With MS-PBEl, we obtain for ZrNbMoN3 (zirconium niobium molybdenum nitride) (P-3m1, no. 164) a D(E) averaged from about 0.4 eV below to about 0.4 eV above EF of 0.398 states/eV per atom.